## zinc blende GaP (F-43m, no. 216), O-Zn pair (OP–ZnGa), net spin moment: 0 μB for charge 0, 1 μB for charge -1
r2SCAN results
remark: one charge is never the lowest (negative U); one vibration describes it poorly; from an extrapolated curve; such barriers missed their lab check, and real ones can be far lower
classical activation energy for electron capture at charge 0, from the CC diagram: 0.08 eV

## amorphous In-Ga oxide (In:Ga = 3:1), O atom (bonded to 2 In and 1 Ga at 1.90 to 2.17 Å), defect-free, quenched sample 4
LAK on r²SCAN geometries results
remark: such values missed their lab check; a learned potential made the glass
electric quadrupole coupling constant C_Q of the O-17 nucleus: 5.79 MHz

## GeCl4(ads) on a-Al2O3, OH site density 7.2 /nm², 0.90 intact molecules per nm²
ωB97M-V//r²SCAN+rVV10 results
remark: not checked against measurements; one small patch, and a learned potential made the glass; the surface is metastable, as it has a lower form; a bond of the surface opens
adsorbate binding energy Eb (more negative = stronger binding): -0.95 eV

## Pd2Al3 (P-3m1), Pd on Al's site, site of multiplicity 2 and symmetry 3m.
r2SCAN results
defect relaxation volume (135-site supercell): 1.5 Å³
Bader charge on the Pd antisite: -0.90 e

## hydroxylated monoclinic HfO2(-111), with 2.3 terminal OH and 2.3 bridging OH per nm², F atom (in C2F3O2; bonded to C; one of 3 alike) of reacted CF3COOH (split into C2F3O2 (on Hf) and H (on O)), coverage 0.76 per nm²
HSE06 ΔSCF on r²SCAN+rVV10 geometries results
remark: not checked against measurements; other products may be lower
ΔBE(F 1s) vs. F bonded to C in CF3COOH(g): -1.01 eV

## isolated neutral He–Sc atom pair, ΔE = E_pair − ΣE_atom, lowest electronic state identified
scalar-relativistic LDA results
remark: not checked against measurements
interaction energy at a separation of 3.25 Å: 0.017 eV
interaction energy at a separation of 3.5 Å: 0.003 eV

## ZnO (space group P63mc) doped with 1.2×10²¹ cm⁻³ Y (2.78% of the Zn sublattice), neutral dopants on a regular lattice, r2SCAN cell of the dopant-free crystal, SOC off
LAK on r²SCAN geometries results
remark: not checked against measurements
Fermi velocity relative to that of the undoped band, corrected for supercell zone folding: 1
retained spectral weight (unfolded band, Fermi surface): 97 %
contribution of yttrium orbitals to the band on the Fermi surface (FS): 1.5 %
contribution of the replaced host atom to the band at the Fermi surface before doping: 1.2 %

## amorphous oxide with a metal composition of In:Ga:Zn = 5:1:3, O atom (bonded to 4 In; 3.99 Å from the defect) at an O vacancy holding two H (charge 0; as two H on metals; the missing O was bonded to 3 In and 1 Zn; nearest metals In at 1.9 Å, In at 2.5 Å, In at 2.5 Å, Zn at 2.6 Å and In at 3.6 Å)
r2SCAN results
remark: not checked against measurements; a learned potential made the glass; with the core hole its sign may differ
initial-state O 1s core-level binding energy shift relative to the O average in the defect-free film: -0.63 eV
initial-state ΔBE(O 1s) vs. the same atom without the defect: -0.06 eV

## one excess Zn atom in organosilicate low-k dielectric (SiCOH) with 1/4 of bridges as CH2, charge state 0, averaged over the lowest-energy site in each cell
r2SCAN results
remark: this method missed its lab check; the glass is a bond-switching model
first-neighbour distance of the Zn atom: 1.51 Å

## gaseous AuMe3(PMe3), name: trimethyl(trimethylphosphine)gold
ωB97M-V without VV10//ωB97X-D3(BJ) results
dipole moment μ: 5.55 D

## gas-phase reaction RuI3 → RuI2 + I
RPBE//PBE0-D3(BJ) results
remark: not checked against measurements; spin-orbit coupling is treated only roughly
molar reaction enthalpy at 298 K: 173.2 kJ mol⁻¹

## amorphous Si3N4 with 4.3 NH2 and 4.3 NH per nm², (cyclopentadienyl)trimethoxohafnium adsorbed on a full inhibitor layer of acetylacetone (enol) (bound by Hacac + NH2* → C5H7O2* + NH3; 3.4 per nm²), 1.16 nm² cell
transition-state theory on rev-vdW-DF2//r²SCAN+rVV10 results
remark: not checked against measurements; one patch of a glass that a learned potential made; the slab has a lower form; with estimated vibrations
Arrhenius activation energy of molecular desorption at 250 °C: 0.67 eV
base-10 logarithm of the rate constant for desorption of the intact molecule in s⁻¹ at 150 °C: 10.3
base-10 logarithm of the rate constant for desorption of the intact molecule in s⁻¹ at 250 °C: 11.9
base-10 logarithm of the rate constant for desorption of the intact molecule in s⁻¹ at 350 °C: 12.9